Simulation summary

PtIn₂ (Fm3̄m, #225), (100) surface plane, half a plane of In termination above Pt by r2SCAN → outer atoms move out from slab middle (In) -0.22 Å
y-Y₂Si₂O₇, self-trapped hole (STH) by r2SCAN → trapping energy 1.05 eV, level above valence band 2.53 eV, distortion energy 1.48 eV, hopping barrier 0.15 eV
YPt₃P (P4mm, #99), (001) surface plane, P termination above 2 Pt by r2SCAN → work function 4.93 eV
4H-ZnS, (112̄0) surface plane, ZnS termination above ZnS, from the bulk band edges by r2SCAN → electron affinity 3.58 eV [lab value: ZnS (zincblende, F-43m): electron affinity = 3.9 eV]
LiN3 (C2/m), S on N's site, site 4i at 0.38 0 0.26, in equilibrium with the phases into which the crystal would decompose by r²SCAN with HSE06 band edges (remark: further charges may be stable) → formation energy with Fermi level in mid gap 4.34 eV
schafarzikite-type ZnSb₂O₄, neutral oxygen monovacancy, Wyckoff position 8g (0.18, 0.68, 0.25), O-rich limit by r2SCAN → formation energy 3.68 eV
YZnAsO (P4/nmm, #129), (001) surface plane, half a plane of Zn termination above As by r2SCAN → tensile surface stress averaged over directions -0.5 N/m
LaNiRuSi₂ (I4̄m2, #119), (001) surface plane, half a plane of La termination above Si by r2SCAN → surface energy 1.45 J/m2
Sb₂SeS₂ (Pnma, #62), (100) surface plane, S termination above SbS, from the bulk band edges by r²SCAN+rVV10 → ionization potential 5.03 eV
BaMnFeF₇ (P2₁/c, #14), (010) surface plane, F termination above F by r²SCAN+U → surface energy 0.63 J/m2
CaAl₂O₄ (P2₁/m, #11), (010) surface plane, CaAl₂O₄ termination above CaAl₂O₄, from the bulk band edges by HSE06 → electron affinity -0.58 eV
ordered Hf₀.₂Zr₀.₈C (I4/mmm, #139), (110) surface plane, HfZr₄C₅ termination above HfZr₄C₅ by r2SCAN → tensile surface stress averaged over directions 2.9 N/m
SnSO₄ (P1̄, #2), (011) surface plane, Sn termination above 2 O by r²SCAN+rVV10 → empty surface states below conduction bottom 0.27 eV, tensile surface stress averaged over directions -0.1 N/m
CuIn₂AsS₂ (I4̄m2, #119), (101) surface plane, In termination above As by r2SCAN → work function 3.53 eV
wurtzite GaN (P6₃mc, #186), Taᵢ diffusion, q = +3 by HSE06 (remark: In r2SCAN a form with the displaced host atom further from the guest, or the host further rearranged, lies up to 0.2 eV below the lowest compact form) → migration barrier (within the (0 0 1) plane) 1.40 eV
RbZn(HSeO₃)₂Cl (P2/c, #13), nitrogen on the oxygen site, 4g site at (0.25, 0.45, 0.12) by r²SCAN with HSE06 band edges → unpaired electrons (charge +1) 2, unpaired electrons (charge 0) 1, unpaired electrons (charge -1) 0.00
Ni₂Si (P6̄2m, #189), (112̄0) surface plane, Ni termination above 2 Ni by r2SCAN → work function 4.80 eV [lab value: Ni2Si (Pnma): work function = 4.79 eV (polycrystal)]
cotunnite-type CaF₂, hydrogen interstitial, in the growth environment that most promotes this defect by r²SCAN with HSE06 band edges → formation energy with Fermi level at valence band top (charge +1) -3.04 eV, formation energy with Fermi level at valence band top (charge 0) 4.03 eV, formation energy with Fermi level at valence band top (charge -1) 9.69 eV
ordered CdTe₀.₂₅Se₀.₇₅ (Pmm2, #25), cadmium monovacancy, Wyckoff position 1a (0, 0, 0) by r²SCAN+rVV10 with HSE06 band edges (remark: further charges may be stable) → emission width at 300 K (electron capture at charge -1) 0.24 eV
BaAgTeF (P4/nmm, #129), (102) surface plane, AgF termination above Te by r²SCAN+rVV10 → surface energy 0.51 J/m2
CaIn₂O₄ (Fd3̄m, #227), calcium self-interstitial by r²SCAN with HSE06 band edges (remark: further charges may be stable) → transition level above valence band (+2/+1) 3.36 eV, transition level below conduction band (+2/+1) 0.20 eV, transition level above valence band (+1/0) 3.51 eV, transition level below conduction band (+1/0) 0.05 eV
InGaZnO₄ (P2/m, #10), indium monovacancy paired with lithium on the zinc site, ordered alloy structure by r2SCAN (remark: the host may rearrange around Li_Zn–v_In(-1); Li_Zn–v_In can rearrange into a lower defect) → metastable transition level above valence band (-1/-2) 0.75 eV
BaCa2MgSi2O8 (P-3), Si vacancy, in the growth that favours it most by r²SCAN with HSE06 band edges → formation energy with Fermi level in mid gap 3.61 eV
half-Heusler VRuSb, antimony monovacancy, in the growth environment that most promotes this defect by r²SCAN with HSE06 band edges → formation energy with Fermi level in mid gap 4.17 eV